Formula	System	Functional	Remark	d_min(H_ads···H_surf), nonbonded [Å]	Largest adsorption-induced change in O-H bond length [Å]	Largest change in O–O bond distance upon adsorption [Å]
H2O2 adsorbed on Si(110), with one H on each top Si atom	coverage 0.80 per nm², intact	r2SCAN+rVV10	at best metastable, as a reacted form is lower in r2SCAN+rVV10	1.96	0.004	-0.002